Q: What does band alignment (HSE06, as a correction to r²SCAN+rVV10) give for the (100) surface of Ag2SnTe2S [Cmc2_1]?
A: The lowest barrier to carrier injection from silicon with the HSE06 hybrid functional is -0.40 eV, the VBO relative to Si (HSE06, lowest-energy facet, positive for a VBM below that of Si) is -0.16 eV and the HSE06 electron injection barrier from silicon at the most stable face is -0.40 eV.

Q: What does band alignment (HSE06, as a correction to r²SCAN+rVV10) give for the (001) surface of Sr4BiO7 [P2_1] (remark: about 0.9 eV more on a face of like energy)?
A: The lowest barrier to carrier injection from silicon with the HSE06 hybrid functional is -0.63 eV and the VBO relative to Si (HSE06, lowest-energy facet, positive for a VBM below that of Si) is -0.63 eV.

Task: estimate the band alignment (HSE06, as a correction to r²SCAN+rVV10) result for the (011) surface of SrFe2OS2 [Pmmn].
Answer: lowest barrier to carrier injection from silicon with the HSE06 hybrid functional -0.39 eV, VBO relative to Si (HSE06, lowest-energy facet, positive for a VBM below that of Si) -0.39 eV and HSE06 electron injection barrier from silicon at the most stable face 1.72 eV